Calculated properties

[Zr(H2O)8]⁴⁺ in aqueous solution, square antiprismatic, singlet / B3LYP-D4/C-PCM with no outer waters / O-H bond length of the most positive H: 0.972 Å / zero-point energy: 519.2 kJ/mol / harmonic wavenumber of the symmetric stretch of the bonds to Zr: 445 cm-1 / coordination number of Zr: 8
aqueous [SnF(H2O)5]³⁺, octahedral, singlet / B3LYP-D4/C-PCM with no outer waters / O-H bond length of the most positive H: 0.979 Å / zero-point energy: 336.3 kJ/mol / coordination number of Sn: 6
[Ga(CHN4)(H2O)5]²⁺(aq), octahedral, singlet, ligand bound by 1 ring N; ligand, in any protonation state: tetrazolate / B3LYP-D4/C-PCM with no outer waters / O-H bond length of the most positive H: 0.974 Å / zero-point energy: 429.7 kJ/mol / coordination number of Ga: 6
aqueous [Au(NO3)(H2O)], linear, singlet, ligand bound by 1 O; ligand, in any protonation state: nitrate / B3LYP-D4/C-PCM with no outer waters / O-H bond length of the most positive H: 0.975 Å / zero-point energy: 107.1 kJ/mol / coordination number of Au: 2